According to PBEsol, Sc randomly substituted for Al in ScAl2 (Fd-3m) (concentration 9% on the aluminum sublattice, 5.9 per 100 sites overall) has a typical distance from Sc to the nearest Sc of 3.20 Å, a typical distance from Sc to the nearest Al of 3.09 Å and a typical distance from Al to the nearest Al of 2.65 Å.